DFT results

GGA-PBEsol run on tetragonal Al2CuTi [I-4m2, No. 119] finished: ρ_calc = 4.720 g/cm³, avg. NN distance rNN = 2.684 angstrom, lattice constant a = 3.796 angstrom, c = 8.074 angstrom, average of the 12 shortest interatomic distances from the Ti site = 2.742 angstrom
WC run on cubic AlN (aluminium nitride) [F-43m, No. 216], (001) in-plane biaxial strain of +1.5% finished: E_strain = 3.521 meV atom⁻¹, avg. in-plane stress (+ = tension) = 3.784 GPa
GGA-PBEsol run on monoclinic BiBrCaS2 [C2/m, No. 12], ε_biax = +3% in the (010) plane, all other strains zero finished: lowest zone-centre optic mode frequency (negative when imaginary) = 29.18 cm-1, mean clamped-ion dielectric constant = 6.106, polarization-averaged long-wavelength refractive index = 2.471
vdW-DF-cx run on monoclinic In7Sn3 [C2/m, No. 12] finished: electronic DOS in a window of about ±0.2 eV centered on the Fermi energy = 0.487 states/eV per atom
PBEsol+DMFT run on ReFe2Ni [P4/mmm], at 2.5 GPa finished: largest long-lived d-shell local moment in the paramagnetic state = 0.902 μ_B, largest instantaneous d-electron local moment = 2.004 μ_B, quasiparticle mass enhancement factor m*/mb = 2.257
GGA-PBEsol run on MgCdZnTeSe2 [C2] finished: mean atomic volume = 27.4 A^3/atom
DFT-LDA run on MgSc2Zn [Fm-3m] finished: electronic DOS in a window of about ±0.2 eV centered on the Fermi energy = 1.078 states/eV per atom, average electron speed at the Fermi level = 2.406 10⁵ m/s
MACE-MPA-0 (machine-learned potential) run on tetragonal Cu3Zr2 [P4/nmm, No. 129] finished: single-crystal elastic constant C44 = 51.26 GPa, Voigt-Reuss-Hill Poisson ratio ν_VRH = 0.360, longitudinal acoustic velocity (polycrystalline average) = 4.598 km/s, aggregate shear-wave velocity VS = 2.149 km/s, θD from elastic constants = 283.5 K; vs lab value: Cu3Zr2 (amorphous): Debye temperature 230 K (calorimetric)
r2SCAN+rVV10 run on tetragonal C2NiSc [P4/nmm, No. 129] finished: electronic DOS in a window of about ±0.2 eV centered on the Fermi energy = 0.392 states/eV per atom
PBE0-1/3 run on rhombohedral ClCsF6 [R-3, No. 148] finished: lowest zone-centre optic mode frequency (negative when imaginary) = -72.90 cm-1
r²SCAN run on tetragonal PtB (platinum monoboride) [I4/mmm, No. 139] (remark: without LO-TO splitting) finished: ω_max(Γ) = 969 cm-1
r2SCAN+D3(BJ) run on HfZr4S3Se7 [P3m1], +1% uniaxial strain along [11-20] (remark: without LO-TO splitting) finished: ω_max(Γ) = 321 cm-1